{"compound": "SiO2", "space_group": "Pna21", "system": "(010) surface, 14.2 Å film", "method": "r2SCAN", "surface formation energy [J/m^2]": 2.2, "observed": "SiO2 (phase not stated): mean surface energy 0.2577 J/m² (powder, filler surface in air, sum of dispersion and polar components, gravimetric wetting measurement)"}
{"compound": "Sr2PdZnSi6", "space_group": "Cm, #8", "system": "(010)-oriented surface, 6.6 Å thick film", "method": "PBE", "surface formation energy [J/m^2]": 0.7}
{"compound": "BAl2As2Sb", "space_group": "Imm2", "system": "(100) surface, 5.8 Å film", "method": "PBEsol", "surface formation energy [J/m^2]": 0.9}
{"compound": "Ni3Sn4", "space_group": "C2/m, #12", "system": "(110)-oriented surface, 3.9 Å thick film", "method": "PBE", "surface formation energy [J/m^2]": 1.0}
{"compound": "cobalt", "space_group": "Fm-3m, #225", "system": "(001)-oriented surface, 12.1 Å thick film", "method": "MACE-MPA-0 (machine-learned potential)", "surface formation energy [J/m^2]": 2.6, "observed": "Co (Fm-3m): mean surface energy 2.282 J/m² (high temperature, near melting point)"}
{"compound": "calcium bromide chloride", "space_group": "P2/m, #10", "system": "(110)-oriented surface, 14.2 Å thick film", "method": "PET-OMAD-S+D3(BJ) (machine-learned potential)", "surface formation energy [J/m^2]": 0.4}
{"compound": "HfMoN2", "space_group": "P-6m2, #187", "system": "(11-20)-oriented surface, 5.9 Å thick film", "method": "PBEsol", "surface formation energy [J/m^2]": 2.5}
{"compound": "TaNbC2", "space_group": "P-6m2", "system": "(11-20) surface, 7.4 Å film", "method": "SevenNet-l3i5 (machine-learned potential)", "surface formation energy [J/m^2]": 1.9}
{"compound": "Al2PSb", "space_group": "P3m1, #156", "system": "(11-20)-oriented surface, 4.1 Å thick film", "method": "PET-MAD-S 1.6 (machine-learned potential)", "surface formation energy [J/m^2]": 0.5}
{"compound": "WC-type NbN", "space_group": "P-6m2", "system": "(11-20) surface, 8.8 Å film", "method": "PBE", "remark": "doubtful: it includes the strain energy of another functional's geometry", "surface formation energy [J/m^2]": 2.9}
{"compound": "CuIn2PS2", "space_group": "I-4m2, #119", "system": "(100)-oriented surface, 6.0 Å thick film", "method": "PET-OMat-S (machine-learned potential)", "surface formation energy [J/m^2]": 0.5}
{"compound": "zinc selenide", "system": "(110)-oriented surface, 9.8 Å thick film", "method": "PET-OMat-S (machine-learned potential)", "surface formation energy [J/m^2]": 0.3, "observed": "surface energy 0.6 J/m² ((110) face, fracture energy, fracture experiments)"}
{"compound": "GaVC2", "space_group": "P63mc", "system": "(11-20) surface, 4.9 Å film", "method": "PET-MAD-S 1.6 (machine-learned potential)", "surface formation energy [J/m^2]": 2.0}
{"compound": "Ru2ZnSi", "space_group": "P4/mmm, #123", "system": "(110)-oriented surface, 6.2 Å thick film", "method": "PBEsol", "surface formation energy [J/m^2]": 2.2}
{"compound": "Mg6SeTe5", "space_group": "P-3m1, #164", "system": "(10-10)-oriented surface, 3.6 Å thick film", "method": "PET-MAD-S 1.6+D3(BJ) (machine-learned potential)", "surface formation energy [J/m^2]": 0.6}
{"compound": "omega-zirconium", "space_group": "P6/mmm, #191", "system": "(0001)-oriented surface, 8.3 Å thick film", "method": "PET-MAD-S 1.6 (machine-learned potential)", "surface formation energy [J/m^2]": 2.2, "observed": "Zr (α (hcp), P63/mmc): mean surface energy 1.9 J/m²"}
{"compound": "AlNO4", "space_group": "P21, #4", "system": "(100)-oriented surface, 11.6 Å thick film", "method": "PBEsol", "surface formation energy [J/m^2]": -0.8}
{"compound": "Sb4SeTe5", "space_group": "C2/m, #12", "system": "(010)-oriented surface, 6.3 Å thick film", "method": "MS2", "remark": "doubtful: it includes the strain energy of another functional's geometry", "surface formation energy [J/m^2]": 0.5}
{"compound": "MgZnO2", "space_group": "P3m1, #156", "system": "(11-20)-oriented surface, 9.9 Å thick film", "method": "r²SCAN+rVV10", "remark": "doubtful: it includes the strain energy of another functional's geometry", "surface formation energy [J/m^2]": 1.5}
{"compound": "RuMo", "space_group": "R-3m", "system": "(11-20) surface, 5.5 Å film", "method": "PBEsol", "remark": "doubtful: it includes the strain energy of another functional's geometry", "surface formation energy [J/m^2]": 3.0}
{"compound": "InGa3Sb4", "space_group": "R3m, #160", "system": "(11-20)-oriented surface, 11.2 Å thick film", "method": "r2SCAN", "remark": "doubtful: it includes the strain energy of another functional's geometry", "surface formation energy [J/m^2]": 0.5}
{"compound": "TiVO4", "space_group": "Cmmm, #65", "system": "(010)-oriented surface, 13.0 Å thick film", "method": "PET-OMat-S (machine-learned potential)", "surface formation energy [J/m^2]": 0.4}
{"compound": "β-MoSi2", "space_group": "P6222", "system": "(0001) surface, 13.1 Å film", "method": "LDA", "surface formation energy [J/m^2]": 2.4}
{"compound": "NbSiC2", "space_group": "P63mc, #186", "system": "(10-10)-oriented surface, 8.2 Å thick film", "method": "LDA", "surface formation energy [J/m^2]": 1.8}